DFT results

crystal  system  theory  remark  lower limit of log10 of the uptake rate on bare SiGe over that on SiO2 (500 °C)  lower limit of log10 of the uptake rate on bare SiGe over that on SiO2 (600 °C)  upper limit of log10 of the uptake rate on bare SiGe over that on SiO2 (500 °C)  upper limit of log10 of the uptake rate on bare SiGe over that on SiO2 (600 °C)
bare Si0.5Ge0.5(100), with buckled dimers (p(2×2)) versus amorphous SiO2 with 4.1 OH per nm²  initial uptake of Ge2H6 with no inhibitor, precursor at 10 Pa  transition-state theory on HSE06-D3(BJ)//r2SCAN+rVV10 (no better than guessing on published processes)  r2SCAN+rVV10 missed its lab check on sticking probabilities; first steps on ideal surfaces, not a film's selectivity; one patch of a glass that a learned potential made; the limits are for a further step that takes 1 s or no time; the slab has a lower form; this approach missed its lab check on selectivity; uptake on bare SiGe may be too low  9.4  7.9  11.0  9.7